tetragonal HgMgSe2 (I-42d, #122), uniaxially strained by -2% along [001] by PET-OMat-S (machine-learned potential) (remark: without LO-TO splitting) => top optical phonon 270 cm-1
Hf2InN (R3m) by LDA => density of states within about 0.2 eV of the Fermi level 0.389 states/eV per atom, mean Fermi velocity 4.440 10⁵ m/s